Ti₂CaBaO₆ in Pmm2
functional: DFT-r2SCAN
total magnetic moment per atom: 0.00 μB per atom

CuAlTeSe in Cc
functional: r2SCAN+rVV10
total magnetic moment per atom: 0.00 μB per atom

HfMoTc in Cmcm
functional: r2SCAN+rVV10
total magnetic moment per atom: 0.00 μB per atom

TaNiP2 in Pnma
functional: DFT-r2SCAN
total magnetic moment per atom: 0.00 μB per atom

NiNdBr in P3̄m1
functional: r2SCAN+rVV10
remark: 4f moments left out
total magnetic moment per atom: 0.00 μB per atom

CuAsTe in Pnma
functional: r2SCAN+rVV10
total magnetic moment per atom: 0.00 μB per atom

Sc4SbTe3 in Cmmm
functional: DFT-PBEsol
total magnetic moment per atom: 0.00 μB per atom

Sn₂Ni₂Mg in P3̄m1
functional: DFT-r2SCAN
total magnetic moment per atom: 0.00 μB per atom

Au2Ga2Te3Se in C2
functional: HSEsol
total magnetic moment per atom: 0.00 μB per atom

B3 BeTe
functional: DFT-r2SCAN
total magnetic moment per atom: 0.00 μB per atom

HfTiAl in P63/mmc
functional: DFT-r2SCAN
total magnetic moment per atom: 0.00 μB per atom

GaPr₃Se₂ in C2/m
functional: DFT-r2SCAN
remark: 4f moments left out
total magnetic moment per atom: 0.00 μB per atom

MgBe2Te3 in Cc
functional: r2SCAN+rVV10
total magnetic moment per atom: 0.00 μB per atom

ZnCdSeS in R3m
functional: DFT-HSE06
total magnetic moment per atom: 0.00 μB per atom

Cr₂ThSi₂C in P4/mmm
functional: DFT-PBEsol
remark: the magnetic order is undecided
total magnetic moment per atom: 0.00 μB per atom

Bi2Fe2Al2O9 in Pbam
functional: r2SCAN+U
total magnetic moment per atom: 0.00 μB per atom

Sc₂BiO₂ in I4/mmm
functional: r2SCAN+rVV10
total magnetic moment per atom: 0.00 μB per atom

Y₃PrS₆ in P2₁/m
functional: r2SCAN+rVV10
remark: 4f moments left out
total magnetic moment per atom: 0.00 μB per atom

Al₅CuZr₂ in Pbam
functional: DFT-r2SCAN
total magnetic moment per atom: 0.00 μB per atom

In₂CuLiTe₄ in I4̄
functional: DFT-r2SCAN
total magnetic moment per atom: 0.00 μB per atom

Pt₈Ti in I4/mmm
functional: DFT-r2SCAN
total magnetic moment per atom: 0.00 μB per atom

VNiO₃ in P1̄
functional: r2SCAN+U
total magnetic moment per atom: 0.00 μB per atom

In3Se4 in R-3m
functional: DFT-r2SCAN
total magnetic moment per atom: 0.00 μB per atom

HoAlGe in Cmcm
functional: rev-vdW-DF2
remark: 4f moments left out
total magnetic moment per atom: 0.00 μB per atom